DFT results

Within PBEsol on HSE06 geometries, N on the O site adjacent to an interstitial Li atom in α-quartz silica (+1 charge state, S = 1/2, symmetry close to C1) is found to have a net unpaired spin on all lithium atoms combined of 0.00 electrons, a net unpaired spin on all nitrogen atoms combined of 0.79 electrons, a net unpaired spin on all oxygen atoms combined of 0.20 electrons and a net unpaired spin on all silicon atoms combined of 0.01 electrons.
Li on the Zn site adjacent to Li on the Zn site in wurtzite zinc oxide (P6₃mc) (-1 charge state, S = 1/2, symmetry close to C1) was studied in r2SCAN on HSE06 geometries, where its net unpaired spin on all lithium atoms combined equals 0.00 electrons, its net unpaired spin on all oxygen atoms combined equals 0.93 electrons and its net unpaired spin on all zinc atoms combined equals 0.07 electrons.